## Ge (Fd-3m), Te substituting for Ge at the 30° Shockley partial, Burgers vector 1/6⟨112⟩, line along ⟨110⟩, glide plane (111), core structure: glide set, with its core atoms paired along the line, one defect per 16.1 Å of line
r²SCAN results
remark: this method missed its lab check in Si
segregation energy from the bulk (charge state +2) to the dislocation core (charge state 0), Fermi level at mid-gap, sign chosen so that positive means attraction: 0.74 eV
binding energy to the dislocation in charge state +2 (positive = attractive): 0.38 eV
binding energy to the dislocation in charge state +1 (positive = attractive): 0.70 eV

## TaF<sub>5</sub>* dissociation to TaF<sub>4</sub>* + F* on the (110) face of Al-terminated Al<sub>3</sub>Ta carrying 5.0 C<sub>2</sub>H<sub>5</sub> per nm², 1.4 nm² surface supercell
harmonic transition-state theory on RPBE//rev-vdW-DF2 results
remark: the layer rearranges into a higher form than its reference, and a lower one may exist; may be too fast, as any rise to the separated fragments isn't counted; the reactant is unbound in this method, so this means little
base-10 logarithm of the forward reaction rate constant in s⁻¹ at 200 °C: 10.5
base-10 logarithm of the forward reaction rate constant in s⁻¹ at 300 °C: 10.9
base-10 logarithm of the forward reaction rate constant in s⁻¹ at 400 °C: 11.1

## β-phase Si<sub>3</sub>N<sub>4</sub>(0001) with F and NH densities of 6.0 and 6.0 per nm², Cl atom (bonded to Zr; one of 4 alike) of intact adsorbed ZrCl4, adsorbate coverage of 0.67 per nm²
r²SCAN ΔSCF on r²SCAN+rVV10 geometries results
remark: its lab check passed, but had no case like this
Cl 2p3/2 BE (vs. E<sub>vac</sub> of the adsorbate-free surface, one-point calibration to experiment): 204.62 eV

## the aqueous cleavage of the Si-O bond of Si(OH)F2-OSiH3 (a cluster model of SiO2) by H3PO4, 4 further explicit waters, etchant at 1 mol/L, associative path
PBE0-D3(BJ)/SMD//B3LYP-D4 results
remark: this method missed its lab check; in ωB97M-V/SMD it lies below a neighboring minimum, so is no barrier from that side
G<sub>rel</sub> of the 2nd TS (H transfer, 25 °C, reference: reactants at infinite separation): 34.8 kJ mol⁻¹

## clean W(110), N atom (in C8H24N4Ta; bonded to 2 C and Ta, and to W of the surface; one of 3 alike) of reacted Ta(NMe2)5 (split into C8H24N4Ta (on W) and C2H6N (on W)), adsorbate coverage of 0.88 per nm²
RPBE ΔSCF on r²SCAN+rVV10 geometries results
remark: not checked against measurements; other products may be lower
core-level N 1s binding-energy shift (relative to N bonded to 2 C and Ta in gaseous Ta(NMe2)5, a mean over 5 such atoms, after adding the adsorbate-free surface's work function): 0.46 eV

## otherwise clean GaAs(001)-c(4×4)α, reaction AsH3(g) + Cl* → AsH2* + HCl(g) (exchange with a surface group; the molecule's H atom bonds to the surface group's Cl atom, and the rest of the molecule stays on the surface) at a surface Ga atom, a neighbouring As bears H, the dimer is the middle one of its block, 1.28 nm² cell
transition-state theory on HSE06-D3(BJ)//r²SCAN+rVV10 results
remark: not checked against measurements; a lower path may exist; the barrier may be largely the molecule's release from another site
common logarithm of the barrier-crossing frequency per free site, in s⁻¹, from the gas at 1 Torr and 400 °C: -2.6
common logarithm of the barrier-crossing frequency per free site, in s⁻¹, from the gas at 1 Torr and 550 °C: -1.5
common logarithm of the barrier-crossing frequency per free site, in s⁻¹, from the gas at 1 Torr and 700 °C: -0.7
log10[k(400 °C)/s⁻¹], starting from the adsorbed state: 1.9
log10[k(550 °C)/s⁻¹], starting from the adsorbed state: 3.9
log10[k(700 °C)/s⁻¹], starting from the adsorbed state: 5.4

## Ge dangling bond (backed by two Si and one Ge) with N in place of the Ge near the interface of SiO2 on relaxed Si0.5Ge0.5(001), distance from interface 1 into the Si<sub>0.5</sub>Ge<sub>0.5</sub>: 0.9 Å
HSE06 results
remark: one site in one model
M<sub>tot</sub> (spin) for charge state -1: 1 Bohr magnetons
distance from the N atom to its nearest bonded neighbor, Si, in the -1 charge state: 1.670 Å
IAO partial charge on N (charge state -1): -1.08 e
Hirshfeld spin moment of the Ge atom carrying the most spin, charge state -1: 0.35 Bohr magnetons

## hydroxylated (111) surface of bixbyite-type In<sub>2</sub>O<sub>3</sub> with a bridging OH coverage of 3.4 nm⁻², surface O atom (bonded to Mo of the adsorbate; 3.5 Å above the adsorbate-free surface's top heavy atom) beside reacted MoF6 (split into F5MoO (with O from the slab, on In) and F (on In)), adsorbate coverage of 0.56 per nm²
PBEsol ΔSCF on r²SCAN+rVV10 geometries results
remark: its lab check passed, but had no case like this; other products may be lower; less sure, as electrons probably drifted into a level that the hole pulls down
O 1s BE (vs. E<sub>vac</sub> of the adsorbate-free surface, one-point calibration to experiment): 536.32 eV
O 1s CLS relative to the substrate component: 2.26 eV

## (110)Si/SiO<sub>2</sub> structure, Si atom (bonded to 3 O at 1.60 to 1.62 Å and 1 Si at 2.34 Å; bonded to the added O; 1.4 Å into the amorphous SiO2 from the interface) at a Si dangling bond (backed by two O and one Si) with added O (charge -1; 1.8 Å into the amorphous SiO2 from the interface) in a stack
PBEsol ΔSCF on HSE06 geometries results
remark: atoms' shifts narrowly missed their lab check; one small model of the interface; the frozen core made Si's shifts 12% too large in test molecules
Si 2p BE shift vs. the same atom without the defect: 0.32 eV
initial-state contribution to the Si 2p core-level shift relative to the same atom without the defect: 0.19 eV
Si 2p chemical shift due to final-state effects, relative to the same atom in the defect-free system: 0.13 eV

## HfO<sub>2</sub> in the polar orthorhombic phase (space group Pca2_1, No. 29) with uncompensated V_O on 3.12% of O sites, (001) film, +2% biaxial, Hf<sub>32</sub>O<sub>62</sub> cell, uniform switching via Pbcm (O across cation planes)
PBEsol results
remark: not checked against measurements
ferroelectric switching barrier: 140.2 meV per formula unit
ΔE(reversed − initial), same dopant site occupancy: 0.0 meV per formula unit
ferroelectric polarization P<sub>s</sub> along c, half of the total reversal 2P_s: 68.1 μC/cm2

## TiSi2 (Fddd), interstitial S, most stable site, S taken from S2 gas
RPBE on rescaled r²SCAN geometries results
remark: not checked against measurements; the lowest interstitial has a host atom off its site, which may take a high barrier to reach
solution energy without ZPE correction: 2.02 eV
solution energy including r2SCAN zero-point energy: 2.05 eV

## excess Hf atom in non-crystalline MoN, optimized from starting points in the largest free-volume pockets, avg. over sites
RPBE on r²SCAN geometries results
remark: the same calculation in r2SCAN missed its lab check; a learned potential made the glass; single hops understate the barrier to diffusion
lowest single-hop migration barrier: 1.52 eV
transition-state solution energy for the easiest hop, relative to bulk hafnium: -0.12 eV